1. CuAl7 (C2/m, monoclinic): PBE+D3 density of states within about 0.4 eV of the Fermi level 0.374 states/eV per atom
2. CaTi2O4 (Cmcm): TPSS density of states within about 0.4 eV of the Fermi level 0.404 states/eV per atom